With r²SCAN, we obtain for Ba3NiO4 (R-3c, rhombohedral) (+2.4% uniaxial strain along [11-20]) a lowest ω_opt(Γ) (< 0 if imaginary) of -458.7 cm^-1.
Calculations on Ag2CdGeSeTe3 (Cm, monoclinic) (+1% uniaxial strain along [100]) with PBEsol yield a lowest ω_opt(Γ) (< 0 if imaginary) of 26.87 cm^-1.
Calculations on MgAgZn (P-6m2, hexagonal) with PBEsol yield a lowest ω_opt(Γ) (< 0 if imaginary) of 50.52 cm^-1.
With SevenNet-0+D3(BJ) (machine-learned potential), we obtain for HfPtS4 (P-3m1) (+1% biaxial strain in the (0001) plane) a lowest ω_opt(Γ) (< 0 if imaginary) of 30.27 cm^-1.
With HSE06, we obtain for Cd3MgS2Se2 (R3m, rhombohedral) a lowest ω_opt(Γ) (< 0 if imaginary) of 33.00 cm^-1.
Calculations on open-framework Si (Si24) (Cmcm) (+3.38% shear strain between [010] and [001]) with LDA yield a lowest ω_opt(Γ) (< 0 if imaginary) of 54.26 cm^-1.
With PET-OMat-S (machine-learned potential), we obtain for CdMg3O4 (P-4m2, tetragonal) a lowest ω_opt(Γ) (< 0 if imaginary) of 88.97 cm^-1.
Calculations on TiNbSiC (P-6m2) with PBEsol yield a lowest ω_opt(Γ) (< 0 if imaginary) of 107.3 cm^-1, a basal-plane resistivity due to electron-phonon scattering at 300 K of 23.83 micro-ohm cm, a ρ_c (phonon-limited, 300 K) of 33.34 micro-ohm cm, an electron-phonon coupling constant λ of 0.505 and an electron MFP at 300 K of 5.163 nm.
With HSE06, we obtain for Lu2InS (R-3m, rhombohedral) a lowest ω_opt(Γ) (< 0 if imaginary) of 88.32 cm^-1.
Calculations on Hf4CuZn (P4/mmm) with r²SCAN yield a lowest ω_opt(Γ) (< 0 if imaginary) of 61.39 cm^-1.
With r²SCAN, we obtain for In3BP2Sb2 (Cm, monoclinic) a lowest ω_opt(Γ) (< 0 if imaginary) of -237.0 cm^-1.
With PBEsol, we obtain for Ca3Mg2Cu2As4 (P-3m1, trigonal) a lowest ω_opt(Γ) (< 0 if imaginary) of 62.26 cm^-1, an orientation-averaged phonon thermal conductivity at 300 K of 3.921 W/m·K, a lattice contribution to the thermal conductivity normal to the c axis at 300 K of 4.686 W/m·K, a lattice contribution to the c-axis thermal conductivity at 300 K of 2.392 W/m·K and a directionally averaged lattice thermal conductivity at 300 K without isotope scattering of 3.957 W/m·K.